First-principles data

surface step SiH₄* → SiH₃* + H* on the Ni termination of δ-Ni₂Si(100) (cell axes b < a < c) covered beforehand with 2.9 CH₂CHCH₂ per nm², surface cell area 1.05 nm² by RPBE//rev-vdW-DF2 (remark: not checked against measurements; the layer rearranges into a higher form than its reference, and a lower one may exist) → reaction energy (each species adsorbed separately) -0.03 eV
cubic gallium(III) arsenide, missing gallium atom complexed with a silicon-on-arsenic substitution, charge -1, spin 1/2, about Cs symmetry, nucleus: As with 4 Ga at 2.45 to 2.47 Å, 3.99 Å from the atom with the most spin, mean of 2 alike by DFT-HSE06 (remark: this charge is never the stable one) → quadrupole coupling eQVzz/h of ⁷⁵As 16.1 MHz, field-gradient asymmetry η 0.20, net spin on the atom (in its Voronoi cell) 0.043 electrons, net s spin on the atom (in its PAW sphere) 0.002 electrons, net p spin on the atom (in its PAW sphere) 0.024 electrons
SiO₂ on strained Si₀.₇₅Ge₀.₂₅(001), lattice-matched in-plane to Si, Si dangling bond (backed by two Si and one Ge, a model of the Pb1 centre) with added O near the interface, 1.0 Å deep in Si₀.₇₅Ge₀.₂₅, measured from interface 1 by HISS (remark: one site in one model; the site was built around H, so may be tight; a lower structure may be missing; the passivant also bonds to other atoms; its rebonding leaves an atom further out short of a bond; its depth differs with its charge; not checked against measurements) → binding energy (positive if bound) relative to a free O atom (charge +1 before and after) 7.14 eV, binding energy (positive if bound) relative to a free O atom (charge 0 before and after) 7.03 eV, binding energy (positive if bound) relative to a free O atom (Fermi level at the VBM of Si0.75Ge0.25) 7.09 eV, binding energy (positive if bound) relative to a free O atom (Fermi level at mid-gap of Si0.75Ge0.25) 7.03 eV
Zr/1T-SnS₂ monolayer with one upper-face S monovacancy (one Zr atom, no substrate), in its most strongly bound position by r2SCAN+rVV10 (remark: a lower state that displaces an atom of the sheet isn't counted) → height above the sheet's mid-plane -1.50 Å, Bader charge of Zr 1.80 e, shortest Zr-Sn distance 2.85 Å
HfO₂/Si(001) stack, O atom (bonded to 3 Hf at 2.04 to 2.11 Å; 2.5 Å from the defect's centre; 3.8 Å into the amorphous HfO2 from the interface) at an O vacancy (charge +1; spin moment 1 μB; 3.2 Å into the amorphous HfO2 from the interface) in a stack by HSE06 ΔSCF (remark: atoms' shifts narrowly missed their lab check; one small model of the interface; the mean of any spin-split line) → core-level O 1s binding-energy shift (relative to the same atom without the defect) 0.39 eV
gaseous BEt, name: ethylboron by binary-encounter-Bethe (BEB) theory on G0W0 levels//ωB97X-D3(BJ) (remark: not checked against measurements) → electron-impact ionization rate coefficient (Maxwellian electrons, kT = 2 eV) 3.5e-16 m³/s, electron-impact ionization rate coefficient (Maxwellian electrons, kT = 3 eV) 2.3e-15 m³/s, electron-impact ionization rate coefficient (Maxwellian electrons, kT = 5 eV) 1.3e-14 m³/s, electron-impact ionization rate coefficient (Maxwellian electrons, kT = 10 eV) 6.1e-14 m³/s
atom of phosphorus replacing scandium at the coincidence interface joining the (111) face of Al₃Sc to the (0001) face of titanium, A = 0.87 nm² per solute, coincidence lattice of 1:4 surface meshes, azimuthal rotation 0°, Ti strained by -1.6% and -1.6% by RPBE (remark: the same calculation in r2SCAN missed its lab check; an idealized interface, with no sites tried inside the Ti; the conductor would break within itself first) → Rice-Wang change in the work of separation per solute atom (negative if embrittling) (solute on the Al3Sc fracture surface) 0.99 eV
(111) facet of Y₂O₃ in the bixbyite structure, hydroxylated to 3.1 bridging OH per nm², surface Y atom (bonded to 6 O, and to O of the adsorbate; 1.5 Å below the adsorbate-free surface's top heavy atom) beside reacted acetic acid (split into C2H3O2 (on Y) and H (on O)), surface coverage 0.52 nm⁻² by r2SCAN ΔSCF on r2SCAN+rVV10 geometries (remark: its lab check passed, but had no case like this; its calibration, in a metal, may not carry over; other products may be lower; less sure for a transition metal in a compound) → core-level Y 3d5/2 binding energy (from the vacuum level of the adsorbate-free surface, calibrated to one measured line) 160.42 eV
B4 zinc(II) oxide, tin-on-zinc substitution complexed with a copper-on-zinc substitution, charge +2, spin 1/2, about C1 symmetry, nucleus: O with 4 Zn at 1.96 to 1.98 Å, 4.88 Å from the atom with the most spin by DFT-HSE06 → principal ¹⁷O hyperfine value (smallest in size) -0.83 MHz, principal ¹⁷O hyperfine value (middle in size) -0.85 MHz, principal ¹⁷O hyperfine value (largest in size) -2.78 MHz, core-polarization part of the isotropic ¹⁷O hyperfine coupling 0.47 MHz
trigonal yttrium oxyfluoride, scandium-on-yttrium substitution by DFT-HSE06 (remark: a charge may not be stable; the carriers may be the host's own) → zero phonon line (hole capture at charge -1) 6.21 eV, relaxation energy (hole capture at charge -1) 1.28 eV, mean phonon energy (hole capture at charge -1) 61 meV, lower bound on the Huang Rhys factor (hole capture at charge -1) 21.0, classical barrier to nonradiative capture (hole capture at charge -1) 4.76 eV, emission peak if radiative (hole capture at charge -1) 4.93 eV
m-hafnia, strontium-on-hafnium substitution, charge -1, spin 1/2, about C1 symmetry, nucleus: Hf with 7 O at 2.04 to 2.21 Å, 3.09 Å from the atom with the most spin by r2SCAN on HSE06 geometries (remark: this charge is never the stable one) → net spin on the atom (in its Voronoi cell) -0.004 electrons
W atom inserted into amorphous Si₃N₄, q = +3, average of the lowest-energy sites of the cells by DFT-r2SCAN (remark: this method missed its lab check; a learned potential made the glass; the guest binds to a flaw of the glass in some cells) → distance from W to its nearest atom 1.96 Å
(110) slab in vacuum with 4 cation layers cleaved from bulk α-PbO₂-type TiO₂ (space group Pbcn), hkl in the 4.5 × 5.5 × 4.9 Å cell setting, 2 H₂O/35 Å² adsorbed on each face by r2SCAN+rVV10 (remark: not checked against measurements) → mean cation Bader charge in cation layer 1 (counted from the surface, mean of both faces) 2.35 e, mean cation Bader charge in cation layer 2 (counted from the surface, mean of both faces) 2.35 e
H:Si₀.₅Ge₀.₅(100)-(2×1) with both atoms of every dimer singly H-terminated, C atom (in C6H18AlN3; bonded to 3 H and N; C-N 1.49 Å; one of 2 alike) of reacted Al(NMe2)3 (inserted into a surface Ge-Si bond), surface coverage 0.82 nm⁻² by HSE06 ΔSCF on r2SCAN+rVV10 geometries (remark: not checked against measurements; one random arrangement of the alloy; other products may be lower) → core-level C 1s binding-energy shift (relative to C bonded to 3 H and N in gaseous Al(NMe2)3) -0.44 eV
P at the coincidence interface of Ir(111) with two sheets of graphene, most stable interstitial site, one solute atom per 0.83 nm², matched at 13:16 surface cells, rotated by 13.9°, graphene strained by -0.5% and -0.5% by r2SCAN+rVV10 (remark: not checked against measurements; an idealized interface, with no sites tried inside the graphene) → segregation energy from a substitutional site in bulk Ir (negative if bound) -2.35 eV
wurtzite gallium(III) nitride, missing gallium atom complexed with a manganese-on-gallium substitution, charge 0, spin 5/2, about Cs symmetry, nucleus: N with 3 Ga at 1.92 to 1.93 Å, 3.86 Å from the atom with the most spin, mean of 2 alike by r2SCAN on HSE06 geometries (remark: may be spin-contaminated; in a test radical the isotropic part was over 25% off the all-electron value) → isotropic ¹⁴N hyperfine coupling a 11.7 MHz, axial ¹⁴N hyperfine coupling b (A∥ = a + 2b) 7.19 MHz
rhombohedral bismuth(III) telluride, interstitial platinum by r2SCAN+rVV10 with HSE06 band edges (remark: a lower state may be missing; a further charge may be stable; this method missed its lab check) → only stable charge 0.00 e
Ru(CO)₄* → Ru(CO)₃* + CO* on Al/Ru-terminated RuAl(110) by harmonic transition-state theory on optB88-vdW//rev-vdW-DF2 (remark: the same calculation in rev-vdW-DF2 missed its lab check on barriers; the barrier may be far too high, as the path may not begin at the reactant's lowest pose; it probably has a faster way to split; the saddle is mainly another motion than the bond's breaking; further bonds break past the saddle) → log10 of the backward rate constant in s⁻¹ (300 °C, per site at unit coverages) 9.9, log10 of the reaction probability per collision from the gas (300 °C) 0.0
sublimation Li2(C10H18N3)2(s) → Li2(C10H18N3)2(g) (C10H18N3 has SMILES CN(C)Cc1ccc(CN(C)C)[n-]1), molecular solid crystallizing in P21/c, primitive cell containing 4 formula units by r2SCAN-D4//rev-vdW-DF2 (remark: the same calculation in rev-vdW-DF2 missed its lab check on differences between like compounds) → static sublimation energy (no vibrations) 122.7 kJ/mol, sublimation enthalpy at 298 K (estimated as the static energy minus 2RT) 117.7 kJ/mol, D4 dispersion part of the static sublimation energy 80.1 kJ/mol
ZnTe in F-43m, vacancy of Zn, in its lowest form at each charge by DFT-HSE06 (remark: not checked against measurements) → transition level above the valence band top at a hydrostatic volume change of -1.5% (-1/-2) 0.453 eV, transition level above the valence band top at a hydrostatic volume change of +1.5% (-1/-2) 0.462 eV, transition level above the valence band top at -2% biaxial strain in the (001) plane in the most favourable orientation (-1/-2) 0.449 eV, transition level above the valence band top at -1% strain under uniaxial stress along [110] in the most favourable orientation (-1/-2) 0.438 eV, transition level above the valence band top at +1% strain under uniaxial stress along [110] in the most favourable orientation (-1/-2) 0.448 eV
bare InP(110), etch step *InF + HF(g) → *InF-F + H (on 1 P), where F is shared with In (HF splitting its H-F bond; once the site has reacted with 1 HF), 1.47 nm² cell by ωB97M-V//r2SCAN+rVV10 (remark: not checked against measurements) → adsorption energy before reaction (negative if bound) -1.10 eV, reaction energy (from the separated reactants to the product) -0.73 eV
amorphous 3:2:1 indium-gallium-zinc oxide, O atom (bonded to 3 In at 2.10 to 2.23 Å), sample 6, generated by quenching, no defect introduced by r2SCAN with semicore states (remark: such values missed their lab check; a learned potential made the glass) → quadrupole coupling C_Q of ¹⁷O 5.62 MHz
CH₃CH₂I* dissociation to CH₃CHI* + H* on Br/Mo(110) with 5.3 Br atoms/nm², surface cell area 1.12 nm² by harmonic transition-state theory on optB88-vdW//rev-vdW-DF2 (remark: the same calculation in rev-vdW-DF2 missed its lab check on clean surfaces' barriers; the layer rearranges into a higher form than its reference, and a lower one may exist; the path may rise further; any barrier to entering the layer is left out; only an estimate, as no saddle converged; further bonds break past the saddle) → log10 of the reaction probability per collision from the gas (300 °C, if the layer doesn't block it) -13.3
amorphous In-Ga oxide (In:Ga = 2:1), O atom (bonded to 3 In; to 3 In and 1 Ga without the defect; 3.16 Å from the defect) at an O vacancy holding one H (charge -1; as H on metal; the missing O was bonded to 1 In and 2 Ga; nearest metals Ga at 1.7 Å, Ga at 1.9 Å, In at 1.9 Å, In at 3.2 Å and In at 3.3 Å) by LAK on r2SCAN geometries (remark: such values missed their lab check; a learned potential made the glass; it may ionize in a larger cell; metals trap two of the electrons, and in HSE06 such forms are almost never as stable as charge +1) → quadrupole coupling C_Q of ¹⁷O 3.62 MHz
the reaction Rh(CH2CHCHCH2)(Cp)* → Rh(CH2CHCHCH)(Cp)* + H* on Rh(111) precovered with 1.9 (Cp) per nm², 1.57 nm² cell by optB88-vdW//rev-vdW-DF2 (remark: the same calculation in rev-vdW-DF2 missed its lab check on clean surfaces' barriers) → energy of the transition state relative to the gas-phase reactant -0.90 eV
Ni substituting for Al at the Σ5 (310)[001] symmetric tilt grain boundary in L12 Al3Sc, one solute atom per 1.06 nm² by DFT-PBEsol (remark: not checked against measurements) → Rice-Wang change in the work of separation per solute atom (negative if embrittling) (solute at its most stable site on either fracture surface) 0.40 eV
the reaction HCOOH* → COOH* + H* on Ru(10-15) precovered with 1.8 PhEt per nm², 1.69 nm² cell, PhEt: ethylbenzene by RPBE//rev-vdW-DF2 (remark: any barrier to entering the layer is left out; the saddle is mainly another motion than the bond's breaking; the top lies below the separated reactants or products) → energy of the transition state relative to the gas-phase reactant -0.50 eV
(101) α-cristobalite SiO₂ bearing 4.9 OCH₃ groups per nm², etch step (*O)3Si(OCH3) + HCl(g) → (*O)3SiCl + CH3OH(g) (HCl replacing OCH3), 1.63 nm² surface cell by transition-state theory on RPBE//r2SCAN+rVV10 (remark: r2SCAN+rVV10 missed its lab check on barriers) → log10 of the rate of crossing the barrier in s⁻¹ (from the gas at 1 Torr, per free site, 25 °C) -28.9, log10 of the rate of crossing the barrier in s⁻¹ (from the gas at 1 Torr, per free site, 250 °C) -15.6, log10 of the rate of crossing the barrier in s⁻¹ (from the gas at 1 Torr, per free site, 600 °C) -8.4
the second transition state in the aqueous cleavage of the Si-N bond of SiF3-NHSiF3 (a cluster model of silicon nitride) by OH⁻, 3 further explicit waters, etchant at 1 mol/L, associative path; at this point: Si-O forms by ωB97M-V/SMD//B3LYP-D4 → Si-N Wiberg bond order (bond to the leaving group) 0.64, intrinsic atomic orbital charge on the central Si 1.96 e, intrinsic atomic orbital charge on the leaving N -1.22 e, Si-O Wiberg bond order (forming bond) 0.09
zinc blende gallium(III) phosphide, platinum-on-gallium substitution, chemical potentials referenced to the elemental phases by rev-vdW-DF2 with HSE06 band edges (remark: not checked against measurements) → formation energy with Fermi level in mid gap 1.51 eV, most stable charge with Fermi level in mid gap -1 e
amorphous indium zinc oxide with an atomic In:Zn ratio of 1:5, O atom (bonded to 2 In and 2 Zn; 2.87 Å from the defect) at an O vacancy holding two H (charge 0; as two H on metals; the missing O was bonded to 2 In and 2 Zn; nearest metals Zn at 2.1 Å, Zn at 2.1 Å, In at 2.2 Å, In at 2.8 Å and Zn at 3.2 Å) by LAK on r2SCAN geometries (remark: such values missed their lab check; a learned potential made the glass) → quadrupole coupling C_Q of ¹⁷O 2.60 MHz
the aqueous conversion of [Co(NH2OH)3(H2O)3]²⁺ (octahedral, quartet, ligand bound by 1 O on N and 2 amine N, protonated at O on N ×2 and amine N) to [Co(NH2OH)3(H2O)3]²⁺ (octahedral, quartet, ligand bound by 2 O on N and 1 amine N, protonated at O on N and amine N ×2), ligand, in any protonation state: hydroxylamine by LC-ωPBE-D3(BJ)/SMD//B3LYP-D4 with no outer waters (remark: not checked against measurements) → standard Gibbs energy change at 25 °C 8.0 kJ/mol